Computed values

| formula | case | method | remark | result |
|---|---|---|---|---|
| low-density non-crystalline InGaZnO4 (mass density 5.24 g/cm³) | O atom (bonded to 2 In, 1 Ga and 1 Zn; 3.75 Å from the defect) at an O vacancy (charge +2; the missing O was bonded to 2 Ga and 2 Zn; nearest metals Zn at 1.8 Å, Zn at 2.5 Å, Ga at 2.5 Å, Ga at 2.6 Å and Zn at 3.5 Å) | r2SCAN | such values missed their lab check; a learned potential made the glass; includes a lasting rearrangement of the glass | quadrupole coupling C_Q of ¹⁷O -0.81 MHz; field-gradient asymmetry η 0.64 |
| amorphous In2O3 (a-In2O3) | O atom (bonded to 3 In; 3.05 Å from the defect) at an O vacancy holding one H (charge +1; as H on metal; the missing O was bonded to 3 In; nearest metals In at 2.0 Å, In at 2.2 Å, In at 2.5 Å, In at 3.2 Å and In at 3.7 Å) | r2SCAN | such values missed their lab check; a learned potential made the glass | quadrupole coupling C_Q of ¹⁷O 6.07 MHz; field-gradient asymmetry η 0.43 |
| amorphous phase of In-Ga-Zn-O with 4:1:1 cation stoichiometry | O atom (bonded to 3 In and 1 Zn; 3.34 Å from the defect) at interstitial H (charge +1; as a hydroxyl; nearest metals In at 2.5 Å, In at 2.6 Å, In at 2.8 Å, Ga at 3.1 Å and In at 3.1 Å) | LAK on r2SCAN geometries | such values missed their lab check; a learned potential made the glass | quadrupole coupling C_Q of ¹⁷O 2.74 MHz |
| amorphous phase of In-Ga-Zn-O with 2:1:1 cation stoichiometry | O atom (bonded to 2 In and 1 Ga; 2.94 Å from the defect) at an O vacancy holding one H (charge +1; as H on metal; the missing O was bonded to 4 In; nearest metals In at 2.0 Å, In at 2.3 Å, In at 2.5 Å, In at 2.7 Å and In at 3.6 Å) | LAK on r2SCAN geometries | such values missed their lab check; a learned potential made the glass | quadrupole coupling C_Q of ¹⁷O 5.50 MHz |
| amorphous In-Ga-Zn oxide (In:Ga:Zn = 5:1:3) | O atom (neighbours Ga at 1.81 Å (which has 4 O), Zn at 1.93 Å (4 O), In at 2.08 Å (5 O); 2.86 Å from the defect) at an O vacancy holding one H (charge +1; as H on metal; the missing O was bonded to 2 In, 1 Ga and 1 Zn; nearest metals Ga at 2.0 Å, In at 2.3 Å, In at 2.5 Å, Zn at 2.5 Å and In at 3.4 Å) | r2SCAN | such values missed their lab check; a learned potential made the glass | quadrupole coupling C_Q of ¹⁷O 4.52 MHz; field-gradient asymmetry η 0.28 |
| amorphous In-Ga-Zn oxide (In:Ga:Zn = 1:3:2) | O atom (bonded to 1 In, 1 Ga and 1 Zn; 3.84 Å from the defect) at an O vacancy (charge +2; the missing O was bonded to 1 In, 1 Ga and 1 Zn; nearest metals Zn at 1.7 Å, Ga at 2.0 Å, In at 2.3 Å, Ga at 2.6 Å and Ga at 2.8 Å) | r2SCAN | such values missed their lab check; a learned potential made the glass | quadrupole coupling C_Q of ¹⁷O 5.99 MHz; field-gradient asymmetry η 0.34 |
| amorphous In-Ga-Zn oxide (In:Ga:Zn = 2:2:1) | O atom (bonded to 2 In and 1 Ga; 2.49 Å from the defect) at interstitial H (charge -1; as H on metal; nearest metals In at 2.0 Å, Ga at 2.1 Å, In at 2.2 Å, Ga at 2.6 Å and Ga at 3.0 Å) | r2SCAN | such values missed their lab check; a learned potential made the glass; usually not the lowest form at this charge | quadrupole coupling C_Q of ¹⁷O -3.85 MHz; field-gradient asymmetry η 0.81 |
| amorphous phase of In-Ga-Zn-O with 1:2:1 cation stoichiometry | O atom (bonded to 2 In and 2 Ga at 1.91 to 2.33 Å), defect-free, quenched sample 1 | r2SCAN | such values missed their lab check; a learned potential made the glass | quadrupole coupling C_Q of ¹⁷O -1.58 MHz; field-gradient asymmetry η 0.68 |